Computed values

Within r²SCAN+rVV10, Rb$_2$BaInSb$_2$ [#26] is found to have an absolute value of eQV_zz/h at the indium nucleus of 91.4 MHz and a maximum indium nuclear quadrupole resonance (NQR) frequency of 14.5 MHz.
Within r²SCAN+rVV10, CsNaMg$_2$As$_2$ [#99] is found to have an absolute value of eQV_zz/h at the sodium nucleus of 3.31 MHz, a maximum sodium nuclear quadrupole resonance (NQR) frequency of 1.66 MHz, a zz component of the Mg electric-field-gradient tensor in its principal axis system of -0.84 ×10²¹ V/m², a Mg quadrupolar asymmetry parameter η$_Q$ of 0.31, an absolute value of eQV_zz/h at the magnesium nucleus of 4.06 MHz and a maximum magnesium nuclear quadrupole resonance (NQR) frequency of 1.20 MHz.